Simulation summary

Crystal  System  Functional  Remark  Result
thermal ALD of ruthenium films on Ru(0001) from Ru₃(CO)₁₂, with CH₃CH(CH₃)OH as the second reactant  doses: 10 Pa for 2 s then 100 Pa for 10 s, with 5 s purges  a mean-field microkinetic model on RPBE//rev-vdW-DF2 (worse than guessing on published processes)  this model missed its lab check; the model has no sink for the precursor's carbon, so any that stays limits growth; unlimited, CVD-like growth from an endless supply of gas  net areal density of Ru atoms added per cycle at 100 °C 1200 atoms/nm²; net areal density of Ru atoms added per cycle at 300 °C 150000 atoms/nm²; net areal density of Ru atoms added per cycle at 400 °C 140000 atoms/nm²
the aqueous half-reaction [CoCl2(H2O)4]⁺ + e⁻ ⇌ [CoCl2(H2O)4]  -  r²SCAN-D4/SMD//B3LYP-D4 with no outer waters and a literature proton hydration energy  the same calculation in ωB97M-V/SMD missed its lab check; the method's mean absolute error on like measurements is 0.26 V; a closed shell was kept, though an open one is lower  standard reduction potential on the SHE scale 1.38 V
gaseous InHMeCl  name: chlorohydrido(methyl)indium  ωB97M-V//ωB97X-D3(BJ)  not checked against measurements  ionisation energy (vertical) 10.23 eV; AIE 9.31 eV; vertical EA 0.09 eV; adiabatic electron affinity 0.92 eV; anion VDE 1.83 eV
β-SiC  Nb substituting for C, q = +3, Nb relaxed off-site to a vacancy–interstitial-like geometry, no electron–phonon scattering, defect density 1e20 cm⁻³, T = 300 K, relaxation time approximation  r²SCAN + T-matrix and Boltzmann transport  this method missed its lab check on dopants that give free carriers; the defect's scattering is probably a little low; may not be converged in the phonon mesh  phonon frequency at 50% thermal conductivity accumulation 1.8 THz; phonon mean free path (MFP) at which cumulative κ reaches 50% of the total 3500 nm